DFT results

[GGA-PBEsol] C14 YMg2 in P63/mmc: density of states within about 0.4 eV of the Fermi energy = 1.112 states/eV per atom
[GGA-PBE] Ag3Bi2AsSe6 in P-3m1, using the Ag3Bi2SbSe6 cell parameters (remark: doubtful): density of states within about 0.4 eV of the Fermi energy = 0.099 states/eV per atom
[r²SCAN] VTaC2 in P-6, at a pressure of 5 GPa (remark: doubtful: the average over energy may be far from the value at the Fermi level itself, and can even change the other way): density of states within about 0.4 eV of the Fermi energy = 0.399 states/eV per atom
[vdW-DF] indium bismuthide (InBi) in P4/nmm: density of states within about 0.4 eV of the Fermi energy = 0.418 states/eV per atom
[r²SCAN] Zr3NbMo2N6 in Cm, (010)-plane biaxial strain: -0.5%: density of states within about 0.4 eV of the Fermi energy = 0.226 states/eV per atom, strain-induced change in total energy = 1.141 meV/atom, mean in-plane normal stress in the tension-positive convention = -3.032 GPa
[GGA-PBE] divanadium hydride (V2H) in I41/amd, (001)-plane biaxial strain: -1%: density of states within about 0.4 eV of the Fermi energy = 0.694 states/eV per atom
[GGA-PBE] Ca3Cu2O4Cl2 in I4/mmm, under uniaxial strain of +1.2% in the [001] direction: density of states within about 0.4 eV of the Fermi energy = 0.147 states/eV per atom, strain-induced change in total energy = -0.017 meV/atom, σ_uniaxial (tensile > 0) = 0.207 GPa
[DFT-LDA] TiMo2ReS8 in Pmm2, (010)-plane biaxial strain: -1%: density of states within about 0.4 eV of the Fermi energy = 0.454 states/eV per atom
[PW91] Fe3TlTe3 in P63/m: density of states within about 0.4 eV of the Fermi energy = 0.655 states/eV per atom, spin polarization ratio near the Fermi energy = 39.89 %, highest spin moment of any atom = 2.126 μB
[GGA-PBE] WVO4 in Pmma: density of states within about 0.4 eV of the Fermi energy = 0.516 states/eV per atom, spin polarization ratio near the Fermi energy = 30.10 %, highest spin moment of any atom = 1.400 μB
[GFN1-xTB (tight binding)] NbW2MoS8 in P3m1, +2% biaxial strain in the (0001) plane: density of states within about 0.4 eV of the Fermi energy = 0.258 states/eV per atom, strain-induced change in total energy = 8.470 meV/atom, mean in-plane normal stress in the tension-positive convention = 3.782 GPa
[MS2] CsGa7 in R-3m, under uniaxial strain of -4.5% in the [1-100] direction: density of states within about 0.4 eV of the Fermi energy = 0.158 states/eV per atom, strain-induced change in total energy = 11.06 meV/atom, σ_uniaxial (tensile > 0) = -3.231 GPa
[GGA-PBE] Ta5Ge3 in I4/mcm, (001)-plane biaxial strain: +0.75%: density of states within about 0.4 eV of the Fermi energy = 0.394 states/eV per atom, strain-induced change in total energy = 2.065 meV/atom, mean in-plane normal stress in the tension-positive convention = 2.581 GPa
[GGA-PBE] TaSiC2 in Pm: density of states within about 0.4 eV of the Fermi energy = 0.351 states/eV per atom
[DFT-LDA] PbSiCSn in P3m1: density of states within about 0.4 eV of the Fermi energy = 0.352 states/eV per atom
[PBE+D3(BJ)] TaWSe2Te2 in P3m1, (0001)-plane biaxial strain: +1.5% (remark: doubtful): density of states within about 0.4 eV of the Fermi energy = 0.441 states/eV per atom
[GGA-PBEsol] Ag2CuIn in P3m1: density of states within about 0.4 eV of the Fermi energy = 0.299 states/eV per atom
[PW91] Ti3Mo3C4Si2 in P3m1, (0001)-plane biaxial strain: -0.8%: density of states within about 0.4 eV of the Fermi energy = 0.496 states/eV per atom
[GGA-PBEsol] Ni2AlO4 in Fd-3m (remark: doubtful): density of states within about 0.4 eV of the Fermi energy = 0.509 states/eV per atom
[GGA-PBEsol] TiVO4 in P21/c, -1.5% biaxial strain in the (001) plane: density of states within about 0.4 eV of the Fermi energy = 0.443 states/eV per atom, spin polarization ratio near the Fermi energy = 77.27 %, highest spin moment of any atom = 0.908 μB, strain-induced change in total energy = 6.062 meV/atom, mean in-plane normal stress in the tension-positive convention = -6.202 GPa
[GGA-PBEsol] Ti2NbVO8 in C2/m, at 6 GPa: density of states within about 0.4 eV of the Fermi energy = 0.370 states/eV per atom, spin polarization ratio near the Fermi energy = 71.62 %, highest spin moment of any atom = 1.351 μB
[PBE+D3(BJ)] Mo3ReS4Se4 in P3m1, +2% biaxial strain in the (0001) plane (remark: doubtful): density of states within about 0.4 eV of the Fermi energy = 0.298 states/eV per atom
[r²SCAN] WHf2SiO8 in P3m1, at 8 GPa: density of states within about 0.4 eV of the Fermi energy = 0.348 states/eV per atom
[WC] MoCoSi in Amm2: density of states within about 0.4 eV of the Fermi energy = 0.677 states/eV per atom
[revPBE] LaYB6C6 in R3m, +2% biaxial strain in the (0001) plane: density of states within about 0.4 eV of the Fermi energy = 0.191 states/eV per atom
[GGA-PBEsol] Ru2IrPdSi8 in R3m, at 6 GPa: density of states within about 0.4 eV of the Fermi energy = 0.358 states/eV per atom
[MS2] Mg3Ru2 in P4132: density of states within about 0.4 eV of the Fermi energy = 0.460 states/eV per atom
[PBE+D3(BJ)] VZrS4 in P-3m1, using the HfZrS4 cell parameters: density of states within about 0.4 eV of the Fermi energy = 0.497 states/eV per atom, spin polarization ratio near the Fermi energy = 83.76 %, highest spin moment of any atom = 1.263 μB
[r2SCAN+rVV10] TaWSe4 in C2/m (remark: doubtful): density of states within about 0.4 eV of the Fermi energy = 0.419 states/eV per atom
[GGA-PBEsol] CoNi3Si8 in Pmmm, (001)-plane biaxial strain: -0.75%: density of states within about 0.4 eV of the Fermi energy = 0.191 states/eV per atom, strain-induced change in total energy = 1.552 meV/atom, mean in-plane normal stress in the tension-positive convention = -2.555 GPa
[GGA-PBEsol] NiPt6Si in P4/mmm: density of states within about 0.4 eV of the Fermi energy = 1.119 states/eV per atom
[AM05] Ti2CN in Pmmm, ordered P4/mmm structure: density of states within about 0.4 eV of the Fermi energy = 0.306 states/eV per atom